First-principles data

Ti4CoPt3Si4 (space group Pm); AM05; density of states within about 0.4 eV of the Fermi energy: 0.583 states/eV per atom
Ca₅InGa₂ (space group Fmmm, no. 69); DFT (LDA); density of states within about 0.4 eV of the Fermi energy: 0.838 states/eV per atom